Simulation summary

O_i near the a-SiO₂/a-InGaZnO₄ interface, 1.8 Å into the amorphous InGaZnO4 from interface 1, bonded to 1 In + 1 Si + 1 Zn at charge +2, bonded to 1 In + 1 Si + 1 Zn at charge -2 by TASK (remark: one site in one model; the defect moves or rebonds away from this site; not converged with the cell's size; its depth differs with its charge; the same calculation in HSE06 missed its lab check) → transition level above valence band of amorphous InGaZnO4 (+2/+1) 0.38 eV
Zn-on-Hf substitutional defect near the amorphous HfO₂/amorphous InGaZnO₄ heterointerface, interface 2, depth 2.6 Å into a-HfO₂, 6 oxygen neighbors by TASK (remark: one site in one model; a metastable level in HSE06; the glass itself may hold the carrier; includes a wider rearrangement of the stack; involves a charge at which the stack's own anions bond to each other; not converged with the cell's size; the same calculation in HSE06 missed its lab check) → transition level above valence band of amorphous InGaZnO4 (+1/0) 0.97 eV
N on O's site with added F near the interface of amorphous Al2O3 on amorphous InGaZnO4, 6.5 Å into the amorphous InGaZnO4 from interface 1 by r²SCAN (remark: one site in one model; one charge is only metastable; the glass itself may hold the carrier; includes a wider rearrangement of the stack; an unsure charge correction; its depth differs with its charge; the same calculation in HSE06 missed its lab check) → transition level above valence band of amorphous InGaZnO4 (+5/+4) -0.16 eV